formula & symmetry & system & functional & remark & result \\
\hline
GaP & - & S_P center, charge +1, atom: Ga with 3 P at 2.34 Å and 1 S at 2.45 Å, 2.5 Å from the defect & r2SCAN & - & ground-state q_Bader(Ga) 0.86 e; change in Ga Bader charge relative to the perfect crystal 0.06 e \\
monoclinic ZrO2 & P21/c, monoclinic & Ga_Zr-C_O complex, charge +1, on the O site with 3 Zr at 2.05 to 2.16 Å, atom: Ga with 1 C at 1.89 Å and 4 O at 1.93 to 2.04 Å, part of the defect & r2SCAN & - & ground-state q_Bader(Ga) 1.72 e \\
zinc-blende GaAs & F-43m & Be on Ga's site next to Si on Ga's site, charge 0 & r2SCAN & - & mean Bader charge per atom for 2 Ga atoms lying 5.2 Å from the defect center 0.66 e; Bader charge of one Ga atom 5.3 Å from the defect center 0.66 e; Bader charge of one Ga atom 5.9 Å from the defect center 0.66 e; Bader charge of one Ga atom 6.0 Å from the defect center 0.67 e \\
bare GaN(10-10) surface & - & surface Ga atom (bonded to 3 N, and to Cl of the adsorbate; 0.1 Å below the adsorbate-free surface's top heavy atom; Ga-N 1.84 to 1.95 Å, Ga-adsorbate Cl 2.34 Å; one of 2 alike) beside intact adsorbed TaCl5, coverage 1.01 per nm² & r2SCAN on r2SCAN+rVV10 geometries & partly dissociated, with a bond stretched by over 18% & ground-state partial charge on Ga from Bader analysis 1.59 e; Bader charge of Ga with the core hole (hole charge included) 1.89 e \\